Task: estimate the r2SCAN result for orthorhombic Fe14ZnGa [Cmmm, no. 65].
Answer: mean atoms-in-molecules (AIM) charge on Fe 0.02 e, mean atoms-in-molecules (AIM) charge on Zn -0.11 e and mean atoms-in-molecules (AIM) charge on Ga -0.16 e

Q: What does r2SCAN give for IrPtGa4 [I41/amd]?
A: The mean atoms-in-molecules (AIM) charge on Ir is -1.42 e, the mean atoms-in-molecules (AIM) charge on Pt is -1.35 e and the mean atoms-in-molecules (AIM) charge on Ga is 0.69 e.

Task: estimate the r2SCAN result for orthorhombic Ni4SnAs3 [Imm2, no. 44].
Answer: mean atoms-in-molecules (AIM) charge on Ni 0.02 e, mean atoms-in-molecules (AIM) charge on Sn 0.59 e and mean atoms-in-molecules (AIM) charge on As -0.22 e

Task: estimate the r2SCAN result for monoclinic Sr2Cu3Ga2 [C2/m, no. 12].
Answer: mean atoms-in-molecules (AIM) charge on Sr 1.28 e, mean atoms-in-molecules (AIM) charge on Cu -0.51 e and mean atoms-in-molecules (AIM) charge on Ga -0.51 e

Task: estimate the r2SCAN result for orthorhombic LaMg7Cu5 [Imm2, no. 44].
Answer: mean atoms-in-molecules (AIM) charge on La 1.04 e, mean atoms-in-molecules (AIM) charge on Mg 1.24 e and mean atoms-in-molecules (AIM) charge on Cu -1.94 e

Task: estimate the r2SCAN result for tetragonal Sr2Rh4ZnAs3 [P-4m2, no. 115].
Answer: mean atoms-in-molecules (AIM) charge on Sr 1.39 e, mean atoms-in-molecules (AIM) charge on Rh -0.52 e, mean atoms-in-molecules (AIM) charge on Zn 0.31 e and mean atoms-in-molecules (AIM) charge on As -0.34 e

Task: estimate the r2SCAN+rVV10 result for C14H18CdO12S2 [P-1].
Answer: mean atoms-in-molecules (AIM) charge on Cd 1.43 e, mean atoms-in-molecules (AIM) charge on H 0.40 e, mean atoms-in-molecules (AIM) charge on C 0.20 e, mean atoms-in-molecules (AIM) charge on O -1.28 e and mean atoms-in-molecules (AIM) charge on S 2.00 e

Task: estimate the r2SCAN result for YMo2Fe5Co5 [P-1].
Answer: mean atoms-in-molecules (AIM) charge on Y 1.69 e, mean atoms-in-molecules (AIM) charge on Mo 0.28 e, mean atoms-in-molecules (AIM) charge on Fe -0.02 e and mean atoms-in-molecules (AIM) charge on Co -0.43 e

Q: What does r2SCAN give for Y3CmV4O16 [C222]?
A: The mean atoms-in-molecules (AIM) charge on Y is 2.32 e, the Bader partial charge averaged over Cm sites is 2.23 e, the mean atoms-in-molecules (AIM) charge on V is 2.27 e and the mean atoms-in-molecules (AIM) charge on O is -1.14 e.

Q: What does r2SCAN give for monoclinic GaV3O9 [C2/c, no. 15]?
A: The mean atoms-in-molecules (AIM) charge on Ga is 2.11 e, the mean atoms-in-molecules (AIM) charge on V is 2.31 e and the mean atoms-in-molecules (AIM) charge on O is -1.01 e.

Q: What does r2SCAN give for orthorhombic Sr3Au3In8 [Immm, no. 71]?
A: The mean atoms-in-molecules (AIM) charge on Sr is 1.39 e, the mean atoms-in-molecules (AIM) charge on Au is -1.06 e and the mean atoms-in-molecules (AIM) charge on In is -0.12 e.

Q: What does r2SCAN give for tetragonal NaMg4V3O12 [I-42d, no. 122]?
A: The mean atoms-in-molecules (AIM) charge on Na is 0.89 e, the mean atoms-in-molecules (AIM) charge on Mg is 1.77 e, the mean atoms-in-molecules (AIM) charge on V is 2.28 e and the mean atoms-in-molecules (AIM) charge on O is -1.23 e.

Task: estimate the r2SCAN result for W2Ru5Ir [Amm2].
Answer: mean atoms-in-molecules (AIM) charge on W 0.98 e, mean atoms-in-molecules (AIM) charge on Ru -0.24 e and mean atoms-in-molecules (AIM) charge on Ir -0.78 e

Q: What does r2SCAN give for monoclinic LaBeTiN3 [P21/m, no. 11]?
A: The mean atoms-in-molecules (AIM) charge on La is 1.89 e, the mean atoms-in-molecules (AIM) charge on Be is 1.70 e, the mean atoms-in-molecules (AIM) charge on Ti is 2.07 e and the mean atoms-in-molecules (AIM) charge on N is -1.89 e.

Task: estimate the r2SCAN+rVV10 result for triclinic C14H12ClIN2O4 [P-1, no. 2].
Answer: mean atoms-in-molecules (AIM) charge on C 0.39 e, mean atoms-in-molecules (AIM) charge on H 0.07 e, mean atoms-in-molecules (AIM) charge on O -1.18 e, mean atoms-in-molecules (AIM) charge on N -0.77 e, mean atoms-in-molecules (AIM) charge on I 0.26 e and mean atoms-in-molecules (AIM) charge on Cl -0.24 e

Q: What does r2SCAN give for orthorhombic CoSnS [Pmn21, no. 31]?
A: The mean atoms-in-molecules (AIM) charge on Co is 0.19 e, the mean atoms-in-molecules (AIM) charge on Sn is 0.53 e and the mean atoms-in-molecules (AIM) charge on S is -0.72 e.

Task: estimate the r2SCAN result for tetragonal ordered Hf0.2Zr0.8Co [P4/mmm, no. 123].
Answer: mean atoms-in-molecules (AIM) charge on Hf 1.36 e, mean atoms-in-molecules (AIM) charge on Zr 1.36 e and mean atoms-in-molecules (AIM) charge on Co -1.36 e

Q: What does r2SCAN give for rhombohedral Tl2Mg(SeO3)2 [R-3m, no. 166]?
A: The mean atoms-in-molecules (AIM) charge on Tl is 0.79 e, the mean atoms-in-molecules (AIM) charge on Mg is 1.77 e, the mean atoms-in-molecules (AIM) charge on Se is 1.99 e and the mean atoms-in-molecules (AIM) charge on O is -1.22 e.

Task: estimate the r2SCAN result for orthorhombic HfTiZn2In [Amm2, no. 38].
Answer: mean atoms-in-molecules (AIM) charge on Hf 1.10 e, mean atoms-in-molecules (AIM) charge on Ti 1.08 e, mean atoms-in-molecules (AIM) charge on Zn -0.71 e and mean atoms-in-molecules (AIM) charge on In -0.77 e

Task: estimate the r2SCAN+rVV10 result for La6As3P2O [C2/m].
Answer: mean atoms-in-molecules (AIM) charge on La 1.66 e, mean atoms-in-molecules (AIM) charge on As -1.67 e, mean atoms-in-molecules (AIM) charge on P -1.75 e and mean atoms-in-molecules (AIM) charge on O -1.47 e

Q: What does r2SCAN give for tetragonal La5Mg4Ag4 [I4/m, no. 87]?
A: The mean atoms-in-molecules (AIM) charge on La is 1.04 e, the mean atoms-in-molecules (AIM) charge on Mg is 0.98 e and the mean atoms-in-molecules (AIM) charge on Ag is -2.28 e.

Task: estimate the r2SCAN+U result for orthorhombic Tl2SrNpF8 [Pmmm, no. 47].
Answer: mean atoms-in-molecules (AIM) charge on Tl 0.88 e, mean atoms-in-molecules (AIM) charge on Sr 1.74 e, mean atoms-in-molecules (AIM) charge on Np 2.83 e and mean atoms-in-molecules (AIM) charge on F -0.79 e

Q: What does r2SCAN+U give for trigonal Fr2NpF6 [P-3m1, no. 164]?
A: The mean atoms-in-molecules (AIM) charge on Fr is 0.95 e, the mean atoms-in-molecules (AIM) charge on Np is 2.75 e and the mean atoms-in-molecules (AIM) charge on F is -0.78 e.

Q: What does r2SCAN give for Pd2PtAu2 [R-3m]?
A: The mean atoms-in-molecules (AIM) charge on Pd is 0.08 e, the mean atoms-in-molecules (AIM) charge on Pt is -0.10 e and the mean atoms-in-molecules (AIM) charge on Au is -0.03 e.